Calculated properties

When an O atom (bonded to 3 In and 1 Zn; 2.52 Å from the defect) at an O vacancy holding one H (charge -1; as H on metal; the missing O was bonded to 2 In, 1 Ga and 1 Zn; nearest metals In at 2.1 Å, Ga at 2.1 Å, Zn at 2.2 Å, In at 2.3 Å and Zn at 3.3 Å) in a-InGaZnO4 is calculated with HSE06 on r2SCAN geometries (remark: such values missed their lab check; a learned potential made the glass; it may ionize in a larger cell; metals trap two of the electrons, and in HSE06 such forms are almost never as stable as charge +1; the sign means little, as η is near 1), the C_Q(¹⁷O) is 1.20 MHz.